- SrMgZnGa2 (I-4m2, No. 119): WC average DOS within approximately ±0.2 eV of the Fermi level 0.428 states/eV per atom
- La2NiSi3 (Pmm2, No. 25), on the lattice of Sr2NiSi3: r2SCAN+rVV10 average DOS within approximately ±0.2 eV of the Fermi level 0.574 states/eV per atom
- CaSc2AlO (P4/mmm): HSE12s average DOS within approximately ±0.2 eV of the Fermi level 0.453 states/eV per atom, VRH shear modulus G 60.87 GPa, VRH-averaged elastic modulus E 148.5 GPa, c11 154.5 GPa, c12 84.97 GPa, c13 37.90 GPa
- Ni2Ga2Sn (P-3m1, No. 164), -4.5% biaxial strain in the (0001) plane: DFT-r2SCAN average DOS within approximately ±0.2 eV of the Fermi level 0.270 states/eV per atom, strain energy E_s 43.00 meV per atom, direction-averaged in-plane stress σ_ip (positive for tension) -10.22 GPa
- Ir3Au (Cmmm, No. 65), on the lattice of Pt3Au: DFT-r2SCAN average DOS within approximately ±0.2 eV of the Fermi level 1.520 states/eV per atom, ħω_p (directional average) 6.628 eV, ρ × λ (directional average) 5.210 10⁻¹⁶ Ω m²
- Sr4As (Pm-3m, No. 221): HISS+SOC (remark: doubtful: the average over energy may be far from the value at the Fermi level itself, and can even change the other way) average DOS within approximately ±0.2 eV of the Fermi level 1.097 states/eV per atom
- Ru2AgCu5 (P4/mmm): DFT-r2SCAN average DOS within approximately ±0.2 eV of the Fermi level 0.492 states/eV per atom
- TaAu5 (C2/m), +1.5% biaxial strain in the (001) plane: DFT-PBEsol average DOS within approximately ±0.2 eV of the Fermi level 0.483 states/eV per atom, strain energy E_s 4.732 meV per atom, direction-averaged in-plane stress σ_ip (positive for tension) 2.919 GPa
- NiCuTe (F-43m), -2% biaxial strain in the (001) plane: DFT-HSE06 average DOS within approximately ±0.2 eV of the Fermi level 0.385 states/eV per atom, mean Fermi speed 7.813 10⁵ m/s, strain energy E_s 2.834 meV per atom, direction-averaged in-plane stress σ_ip (positive for tension) -1.464 GPa
- Ta7In (Fm-3m): DFT-r2SCAN (remark: doubtful: the average over energy may be far from the value at the Fermi level itself, and can even change the other way) average DOS within approximately ±0.2 eV of the Fermi level 1.096 states/eV per atom
- rock-salt BP: HISS average DOS within approximately ±0.2 eV of the Fermi level 0.329 states/eV per atom, mean Fermi speed 12.49 10⁵ m/s
- fluorite-type CoSi2 (Fm-3m, No. 225), -3% uniaxial strain along [111], other dimensions held: rVV10 average DOS within approximately ±0.2 eV of the Fermi level 0.350 states/eV per atom, mean Fermi speed 7.273 10⁵ m/s, strain energy E_s 11.70 meV per atom, σ_uniaxial (tensile > 0) -9.562 GPa